Simulation summary

With optB88-vdW, we obtain for hexagonal YHBrI (space group #186) (remark: doubtful: it includes the strain energy of another functional's geometry) an E$_{form}$ of -1.70 eV atom⁻¹.
Calculations on tetragonal CaBiO$_2$I (space group #107) with DFT-r2SCAN yield an E$_{form}$ of -2.03 eV atom⁻¹.
Calculations on triclinic Ag$_4$In$_4$Se$_5$S$_3$ (space group #1) with DFT-HSE06 yield an E$_{form}$ of -0.55 eV atom⁻¹.
Calculations on YCuSi3 (space group P2/m) with OFR2 (remark: doubtful: it includes the strain energy of another functional's geometry) yield an E$_{form}$ of -0.45 eV atom⁻¹.
Calculations on Zr6AuAg (space group I4/mmm) with DFT-PBEsol yield an E$_{form}$ of -0.21 eV atom⁻¹.
Calculations on monoclinic zirconium vanadium telluride (ZrVTe$_4$) (space group #10) with TM (remark: doubtful: it includes the strain energy of another functional's geometry) yield an E$_{form}$ of -0.63 eV atom⁻¹.
Calculations on tetragonal strontium gold zinc silicide (SrAuZnSi$_2$) (space group #119) with DFT-PBEsol yield an E$_{form}$ of -0.49 eV atom⁻¹.
Calculations on rhombohedral titanium palladium nitride (Ti$_2$PdN) (space group #166) with DFT-HSE06 (remark: doubtful: it includes the strain energy of another functional's geometry) yield an E$_{form}$ of -1.26 eV atom⁻¹.
With DFT-r2SCAN, we obtain for orthorhombic VGe$_3$O$_8$ (space group #71) an E$_{form}$ of -2.06 eV atom⁻¹.
With r²SCAN+rVV10, we obtain for monoclinic TiCr$_2$Te$_5$S (space group #8) (remark: doubtful: it includes the strain energy of another functional's geometry) an E$_{form}$ of -0.61 eV atom⁻¹.
Calculations on TiMnS4 (space group P2/m) with rVV10 yield an E$_{form}$ of -1.04 eV atom⁻¹.
Calculations on rhombohedral intermetallic Mg$_3$Rh$_3$In (space group #166) with SCAN+rVV10 (remark: doubtful: it includes the strain energy of another functional's geometry) yield an E$_{form}$ of -0.55 eV atom⁻¹.
Calculations on cubic Mg$_4$SiGeO$_8$ (space group #216) with revTPSS yield an E$_{form}$ of -2.62 eV atom⁻¹.
With N12, we obtain for tetragonal strontium ruthenium germanide (SrRuGe$_3$) (space group #107) (remark: doubtful: it includes the strain energy of another functional's geometry) an E$_{form}$ of -0.39 eV atom⁻¹.
With DFT-PBEsol, we obtain for BaCaAl4O8 (space group Pm) an E$_{form}$ of -3.07 eV atom⁻¹.
Calculations on triclinic Al$_4$GaN$_3$As$_2$ (space group #1) with vdW-DF-cx (remark: doubtful: it includes the strain energy of another functional's geometry) yield an E$_{form}$ of -0.82 eV atom⁻¹.
With DFT-r2SCAN, we obtain for hexagonal scandium manganese aluminum silicide (Sc$_3$MnAl$_3$Si$_2$) (space group #189) (remark: not the ground state) an E$_{form}$ of -0.64 eV atom⁻¹.
Calculations on tetragonal Nb$_4$Co$_4$Ga$_2$SbAs (space group #82) with DFT-PBEsol yield an E$_{form}$ of -0.46 eV atom⁻¹.
With DFT-HSE06, we obtain for tetragonal intermetallic MgTiRhPt (space group #111) an E$_{form}$ of -0.95 eV atom⁻¹.
With DFT-HSE06, we obtain for HfZr2Ti2N5 (space group Immm) (remark: doubtful: it includes the strain energy of another functional's geometry) an E$_{form}$ of -1.77 eV atom⁻¹.
With LAK, we obtain for Hf2Zr4CO2 (space group C2/m) (remark: doubtful: it includes the strain energy of another functional's geometry) an E$_{form}$ of -1.48 eV atom⁻¹.
With DFT-PBEsol, we obtain for monoclinic In$_2$B$_4$SbAs$_5$ (space group #8) an E$_{form}$ of 0.19 eV atom⁻¹.
Calculations on orthorhombic calcium indium oxide (CaIn$_2$O$_4$) (space group #63) with SevenNet-0 (machine-learned potential) yield an E$_{form}$ of -2.02 eV atom⁻¹.
Calculations on trigonal cesium lead indium bromide (CsPbInBr$_6$) (space group #149) with DFT-r2SCAN yield an E$_{form}$ of -1.40 eV atom⁻¹.